| Compound | System | Method | Remark | Result |
|---|---|---|---|---|
| C on O's site with added H near the interface of amorphous SiO2 on amorphous InGaZnO4 | 1.7 Å into the amorphous InGaZnO4 from interface 1 | r2SCAN | one site in one model; includes a wider rearrangement of the stack; an unsure charge correction; its depth differs with its charge; the passivant doesn't stay bonded at the defect; a nearby site is lower; a lower state of another sort isn't counted; not checked against measurements | hydrogen binding energy (positive when bound, relative to the free atom) for E_F at the top of the valence band of amorphous InGaZnO4 4.37 eV; binding energy E_b referenced to an isolated H atom, positive for a bound state, for the Fermi level at the middle of the amorphous InGaZnO4 band gap 3.61 eV; binding energy with respect to atomic H (positive = exothermic binding) at E_F = E_C of amorphous InGaZnO4 2.86 eV |
| missing Al atom with H added, near the boundary of amorphous Al2O3 on amorphous InGaZnO4 | depth in a-Al2O3 = 1.8 Å, relative to interface 1 | HSE06 | one site in one model; includes a wider rearrangement of the stack; not checked against measurements | binding energy with respect to atomic H (positive = exothermic binding), q = -2 → -2 5.39 eV; binding energy with respect to atomic H (positive = exothermic binding) at E_F = E_C of amorphous InGaZnO4 3.78 eV |
| H added to a threefold-coordinated C atom (bonded to three Si) near the interface of SiO2 with the polar surfaces of 4H-SiC (model 4) | interface 2 (SiO2 on the carbon face, (000-1), of 4H-SiC), 0.9 Å into the 4H-SiC | r2SCAN | one site in one model; a lower structure may be missing; the same calculation in HSE06 missed its lab check | binding energy with respect to atomic H (positive = exothermic binding), q = 0 → 0 4.32 eV; binding energy relative to an isolated H atom (positive if bound) with the Fermi level at the 4H-SiC valence band maximum 4.32 eV; binding energy with respect to free atomic hydrogen for a mid-gap Fermi level in 4H-SiC (positive means favourable) 4.32 eV; hydrogen binding energy referenced to the isolated atom in the n-type limit (Fermi energy at the CBM of 4H-SiC, positive if favorable) 3.04 eV |
| C on Ga's site with added H near the interface of Si3N4 on the polar faces of GaN | 5.7 Å into the GaN from interface 1, the Ga face, (0001), of GaN against Si3N4 | HSE06 | one site in one model; not checked against measurements | binding energy with respect to atomic H (positive = exothermic binding), q = 0 → 0 3.48 eV; binding energy with respect to free atomic hydrogen for a Fermi level at the GaN conduction-band edge (positive means favourable) 3.48 eV |